Calculated properties

At the DFT-r2SCAN level, a neutral missing C atom (VC) (next to 1 Hf and 5 Ti) in ordered Hf0.5Ti0.5C [P4/nmm] (32-atom simulation cell, with respect to the elemental phases) shows a formation energy E_f of 1.31 eV.
At the r2SCAN+D3(BJ)-ATM level, Ga-site Hg (HgGa) (next to 1 As and 3 P) in Ga3P2As [P6_3mc] (1 of 24 replaced) (remark: doubtful: the moment doesn't fit the electron count, so bands are partly filled on this k-mesh) shows a total magnetization of the cell of 0.520 μB and a max. atomic spin moment ms of 0.069 μB.
According to DFT-HSE06, neutral antisite Zr on the Ta sublattice (ZrTa) (site 1 of 3) in ZrTaC2 [P3m1] (36-atom simulation cell, with respect to the elemental phases) (remark: doubtful: it includes the strain energy of another functional's geometry) has a formation energy E_f of -0.67 eV.
At the DFT-r2SCAN level, a neutral Ba vacancy (site 2 of 2) in Ba3ScNb2O9 [P-3m1] (45-atom cell) (remark: doubtful: the average over energy may be far from the value at the Fermi level itself, and can even change the other way) shows an electronic density of states near the Fermi level (within about 0.4 eV) of 0.156 states/eV per atom.
At the EAM (force field) level, Co3PdNi [Cmcm] shows a lowest optical phonon frequency at Γ (imaginary shown as negative) of 52.25 cm-1.
At the AM05 level, RhPt4(10-11) [R-3m] (film thickness 9.5 Å) shows an E_vac − EF of 5.44 eV.
At the DFT-r2SCAN level, a neutral missing Si atom (VSi) (site 1 of 3) in Y2Ni3AlSi4 [P-4m2] (30-atom simulation cell, with respect to the elemental phases) shows a formation energy E_f of 2.34 eV.
According to WC, a neutral missing O atom (VO) (site 3 of 8) in ZrTi2GeO8 [Cm] (36-atom simulation cell, with respect to the elemental phases) (remark: doubtful: it includes the strain energy of another functional's geometry) has a formation energy E_f of 4.89 eV.
According to DFT-PBEsol, Si-site Mn (MnSi) (site 2 of 2) in 4H-carborundum (1 of 16 replaced) has a substitution energy E_sub of 3.09 eV.
According to SCAN+rVV10, Sc2SbS(001) [Pnma] (film thickness 6.5 Å) has an E_vac − EF of 2.39 eV.
At the DFT-HSE06 level, Ga-site Ge (GeGa) in a sheet of GaSF (1 of 12 replaced) shows a calculated largest Eg near the Fermi energy of 2.273 eV, a calculated HOMO-LUMO gap of 1.465 eV, a total magnetization of the cell of 1 μB and a max. atomic spin moment ms of 0.219 μB.
At the r2SCAN+SOC level, Ba2TaS2Se2(100) [I4/mmm] (film thickness 11.9 Å) shows a calculated energy gap of 0.00 eV.
According to DFT-r2SCAN, Cd substituting for Bi in Y3Sc3RuBi2 [P31m] (1 in 6) has a substitution energy E_sub of 1.82 eV.
At the DFT-HSE06 level, a neutral missing Zn atom (VZn) in ZrZnGa2 [P4/mmm] (32-atom simulation cell, with respect to the elemental phases) (remark: doubtful: it includes the strain energy of another functional's geometry) shows a formation energy E_f of 0.78 eV.
At the HISS level, HgZn2S2Se [R3m] shows a calculated Eg (direct) of 1.401 eV.
At the PET-OMAD-S (machine-learned potential) level, the (001) surface of Zr2Nb2C3 [C2/m] (5.3 Å film) shows a specific surface energy of 2.12 J m⁻².
According to DFT (LDA), a (010) thin film of Mg5Rh6Bi (~13 Å thick ({110} of the parent cubic lattice), outermost Mg replaced by Cd) (remark: doubtful) has an electronic density of states near the Fermi level (within about 0.2 eV) of 0.498 states/eV per atom.
At the DFT-PBEsol level, Ti4Au4AlTl3 [P-43m] shows a formation energy from the elements of -0.18 eV atom⁻¹.
According to r2SCAN+SOC, HfNb2P(010) [Cmcm] (film thickness 14.7 Å) has an E_vac − EF of 3.77 eV.
According to MGGAC, Ba2SnBi2(100) [P4/mbm] (film thickness 12.6 Å) (remark: doubtful) has an electronic density of states near the Fermi level (within about 0.2 eV) of 0.292 states/eV per atom.
At the r2SCAN+rVV10 level, LuNiAl2(001) [Cmcm] (film thickness 6.8 Å) shows an E_vac − EF of 4.05 eV.
According to DFT-PBEsol, a neutral native As interstitial (As_i) in Al6P4AsSb [Pm] (48-atom simulation cell, with respect to the elemental phases) (remark: doubtful) has a formation energy E_f of 2.79 eV.
According to DFT (LDA), Ru4AuAl5 [P4/mmm] has a calculated energy gap of 0.00 eV.
At the DFT-HSE06 level, the (100) surface of Mg2LaPd2 [I4/mmm] (4.1 Å film) shows a calculated energy gap of 0.00 eV.